Computed values

Task: estimate the r²SCAN with HSE06 band edges result for v_O in AlScLa₂O₆ in P2₁/c, #14 (site 4e at 0.19 0.01 0.26).
Answer: zero phonon line (hole capture at charge +1) 3.25 eV, relaxation energy (hole capture at charge +1) 0.90 eV, mean phonon energy (hole capture at charge +1) 58 meV, lower bound on the Huang Rhys factor (hole capture at charge +1) 15.6, classical barrier to nonradiative capture (hole capture at charge +1) 1.53 eV and emission peak if radiative (hole capture at charge +1) 2.35 eV

Q: What does r²SCAN+rVV10 with HSE06 band edges give for Sb on Al's site in InAlSb2 in P-4m2?
A: The zero phonon line (electron capture at charge +1) is 0.64 eV, the relaxation energy (electron capture at charge +1) is 0.10 eV, the mean phonon energy (electron capture at charge +1) is 22 meV, the lower bound on the Huang Rhys factor (electron capture at charge +1) is 4.6, the classical barrier to nonradiative capture (electron capture at charge +1) is 0.72 eV and the emission peak if radiative (electron capture at charge +1) is 0.54 eV.

Q: What does r²SCAN on a learned potential's paths give for lithium vacancy migration in ZrDyLi₂F₈ in I4̄, #82 (ion charge: 1, path: the easiest)?
A: The migration barrier is 0.51 eV.

Q: What does r²SCAN with HSE06 band edges give for Tm_Zn in ordered ZnSe₀.₈S₀.₂ in R3m, #160 (site 3a at 0 0 0, in the growth that favours it most)?
A: The formation energy with Fermi level at valence band top (charge +1) is -0.47 eV, the formation energy with Fermi level at valence band top (charge 0) is 1.96 eV and the formation energy with Fermi level at valence band top (charge -1) is 4.87 eV.

Q: What does r²SCAN give for the CoYC₂(100) surface in Amm2, #38 (a half-occupied layer of Y termination above CoC₂)?
A: The outer atoms move out from slab middle (Y) is -0.32 Å.

Task: estimate the r²SCAN result for neutral v_Al in Al₁₈Mo₂Mg₃ in Fd3̄m, #227 (site 48f at 0.48 0.12 0.12, Al-rich).
Answer: unrelaxed formation energy 1.16 eV and change of net moment 0.0 μB

Q: What does r²SCAN give for the Ni₁₅Ca₅B₄(0001) surface in P6₃/mmc, #194 (a half-occupied layer of Ni termination above Ca, 3 Ni, 2 B, Ca, 3 Ni, CaNi₂, 3 Ni, Ca, 2 B, 3 Ni, Ca, Ni, Ca, 3 Ni and 2 B)?
A: The outer atoms move out from slab middle (Ni) is -0.31 Å.

Q: What does r²SCAN with HSE06 band edges give for Al_Mg in SnMg₂GeN₄ in Pmn2₁, #31 (in equilibrium with the phases into which the crystal would decompose)?
A: The formation energy with Fermi level in mid gap is -0.05 eV.